Calculated properties

| Compound | Symmetry | System | Theory | Result |
|---|---|---|---|---|
| Li2Mg3As2Se | P4/mmm | neutral Mg vacancy (6-fold site), 32-atom cell | PBEsol | density of states within about 0.4 eV of the Fermi level 0.356 states/eV per atom |
| TiMo3C2N2 | P-3m1 | - | WC | density of states within about 0.4 eV of the Fermi level 0.336 states/eV per atom |
| rock-salt VC | Fm-3m | Mo substituting for V, 1 in 16 | PBEsol | density of states within about 0.4 eV of the Fermi level 0.553 states/eV per atom |
| LiNiP2O7 | C2 | neutral O vacancy (site 4 of 4), 33-atom cell | r2SCAN | density of states within about 0.4 eV of the Fermi level 0.110 states/eV per atom; spin polarisation near the Fermi level -34.40 %; net spin moment of the cell 5 μB; largest spin moment on one atom 1.644 μB |